* quartz (silica) (P3221), Sb_Si: r2SCAN with HSE06 band edges (remark: this method missed its lab check) highest stable charge state 1 e, lower limit of the stable charge states -1 e
* clean Ru(0001) surface, reaction [C6H5N]H* + Ta(NMe2)5 → [C6H5N]Ta(NMe2)4* + HNMe2 (Ta(NMe2)5 = pentakis(dimethylamido)tantalum) at a full inhibitor layer of aniline (bound by aniline → C6H6N* + ½ H2; 1.9 per nm²), surface cell area 1.57 nm², p = 10 Pa: transition-state theory on r2SCAN+rVV10 (remark: not checked against measurements; with estimated vibrations) log10 of the forward prefactor in s⁻¹ at 250 °C, with the adsorbed state as the initial state 9.0, log10 of the surface reaction rate constant relative to the adsorbed state, k in s⁻¹, T = 250 °C -0.6
* P substituting for Se in free-standing monolayer 1T-HfSe2: r2SCAN+rVV10 (remark: depends on the cell's size; a lower bound, as the guest's own compounds aren't counted; not checked against measurements) zero-charge formation energy under hafnium-rich conditions, with phosphorus from black phosphorus -0.02 eV, zero-charge formation energy under selenium-rich conditions, with phosphorus from black phosphorus 2.18 eV
* NH2/NH-terminated β-Si3N4(0001) (6.0 NH2 nm⁻², 6.0 NH nm⁻²), reaction N-H* + Si(nPr)Cl3 → N-Si(nPr)Cl2* + HCl (first ligand exchange), 1.50 nm² surface cell: ωB97M-V//r2SCAN+rVV10 with a CCSD(T) cluster correction (remark: r2SCAN+rVV10 missed its lab check on barriers) activation energy from the adsorbed state 0.57 eV, relative energy of the transition state (zero = separated reactants) -0.01 eV
* aqueous cleavage of the Si-O bond of Si(OSi(OH)3)(OH)2-OSi(OH)3 (a cluster model of SiO2) by H3PO4, 3 additional explicit water molecules, 1 M etchant, associative mechanism: ωB97M-V/SMD//B3LYP-D4 (remark: this method missed its lab check) reactant complex (RC) electronic energy relative to infinitely separated reactants -68.5 kJ mol⁻¹, electronic energy of transition state 1 (silicon–oxygen bond formation) referenced to the infinitely separated reactants -20.0 kJ mol⁻¹, relative electronic energy of the adduct intermediate (separated reactants set to zero) -24.1 kJ mol⁻¹, relative electronic energy of transition state 2 (Si-O scission and H transfer, separated reactants as zero) -11.1 kJ mol⁻¹, electronic energy of the post-reactive complex measured from the reactants at infinite separation -61.6 kJ mol⁻¹
* the gas-phase abstraction Ir(EtCp)(chd) + OH → Ir(cyclo[C(CH2CH2)CHCHCHCH])(chd) + H2O, chd: 1,3-cyclohexadiene: ωB97M-V//ωB97X-D3(BJ) (remark: this method missed its lab check on activation energies) enthalpy of the doublet transition state relative to the separated reactants at 298 K -7.5 kJ mol⁻¹
* adsorbed SiH2 on bare Rh(111), coverage 1.01 per nm², reacted: split into SiH (on Rh) and H (on Rh), 1 Si-H bond opened: vdW-DF2 (remark: the same calculation in r2SCAN+rVV10 missed its lab check; other products may be lower) reactive adsorption energy relative to the gas-phase molecule (negative = exothermic) -3.73 eV
* amorphous InGaZnO4 of low density (4.75 g/cm³), metal atom (of those within 4 Å) whose 1s level changes most at an O vacancy (charge +2): r2SCAN ΔSCF (remark: not checked against measurements; a learned potential made the glass; without the cell's charged background, about 0.2 eV higher per unit of positive charge; some sites include a lasting rearrangement of the glass) site-averaged Ga 2p CLS (8 Ga sites, site BE minus mean Ga BE in the defect-free film) 0.45 eV, minimum Ga 2p core-level binding-energy shift over 8 Ga sites (relative to the Ga mean in the defect-free film) -0.50 eV, shift in Ga 2p core-electron binding energy (ΔCEBE) from the Ga average of the film without defects, maximum of 8 gallium sites 1.05 eV, site-averaged Zn 2p CLS (10 Zn sites, site BE minus mean Zn BE in the defect-free film) 0.73 eV, minimum Zn 2p core-level binding-energy shift over 10 Zn sites (relative to the Zn mean in the defect-free film) -0.08 eV, shift in Zn 2p core-electron binding energy (ΔCEBE) from the Zn average of the film without defects, maximum of 10 zinc sites 1.62 eV
* Cl-transfer step from adsorbed Zn(C2H5)Cl to the Mo(110) surface, Zn(C2H5)Cl* → Zn(C2H5)* + Cl*: r2SCAN+rVV10//rev-vdW-DF2 (remark: the same calculation in rev-vdW-DF2 missed its lab check; no saddle, as the path falls straight to the products; a reactant or product has no intact minimum) energy of the highest point on the proposed path relative to the gas-phase reactant -1.96 eV
* neutral Xe atom interacting with a neutral Ir atom in vacuum, lowest state found, referenced to the free atoms: scalar-relativistic PBE0 (remark: not checked against measurements; lacks spin-orbit coupling, which matters here) interaction energy at a separation of 1.2 Å 138.8 eV, interaction energy at a separation of 1.3 Å 89.98 eV, interaction energy at a separation of 1.4 Å 58.13 eV, interaction energy at a separation of 1.5 Å 37.55 eV, interaction energy at a separation of 1.6 Å 24.16 eV, interaction energy at a separation of 1.8 Å 9.706 eV
* diamond (carbon), C_i-C_i pair, charge -1, spin 1/2, about C1 symmetry, nucleus: C with 4 C at 1.50 to 1.55 Å, 2.54 Å from the atom with the most spin: r2SCAN on HSE06 geometries (remark: in a test radical the isotropic part was over 25% off the all-electron value) isotropic ¹³C hyperfine coupling constant 30.4 MHz, dipolar part of the ¹³C hyperfine interaction, (A∥ − A_iso)/2 2.60 MHz
* the gas-phase dissociation AlMeBr → AlMe + Br: ωB97M-V//ωB97X-D3(BJ) (remark: not checked against measurements) energy required to break the bond at T = 0 K 2.76 eV
* N-terminated ε-TaN(10-11) covered with atomic fluorine, surface cell area 1.12 nm²: optB88-vdW//rev-vdW-DF2 (remark: not checked against measurements) E_f per adsorbate at 0.9 nm⁻² (average, referenced to F2(g)) -5.16 eV, E_f per adsorbate at 3.6 nm⁻² (average, referenced to F2(g)) -5.15 eV, E_f per adsorbate at 7.1 nm⁻² (average, referenced to F2(g)) -4.82 eV, E_f per adsorbate at 10.7 nm⁻² (average, referenced to F2(g)) -4.51 eV, E_f per adsorbate at 12.5 nm⁻² (average, referenced to F2(g)) -4.29 eV
* an isolated pair of neutral Cd and Te atoms, lowest electronic state found, relative to the separate atoms: scalar-relativistic r2SCAN (remark: not checked against measurements) interaction energy at a separation of 2.4 Å -0.664 eV, interaction energy at a separation of 2.6 Å -0.740 eV
* monoclinic ZrO2, space group P21/c, in-plane lattice fixed to the polar phase's (101) plane at +3% biaxial strain, most stable orientation of this phase: DFT (LDA) (remark: not checked against measurements) average low-frequency dielectric constant at constant strain 19.8, static permittivity normal to the film (at fixed strain, with its long axis at about 45° to the film's normal, its twofold axis in the film's plane and the normal within its obtuse angle) 20.9, direction-averaged optical permittivity 5.43, minimum principal static dielectric constant (clamped, constant strain) 17.0, intermediate principal static κ at fixed strain 20.1, largest principal static ε_r at constant strain 22.4
* Si (silicon), Pt_i, charge +1, spin 1/2, about C2h symmetry, nucleus: Si with 4 Si at 2.32 to 2.36 Å, 2.32 Å from the atom with the most spin, mean of 2 alike: DD-PBE0 on HSE06 geometries (remark: probably depends on the cell's size) atomic spin population (Voronoi partitioning) 0.008 electrons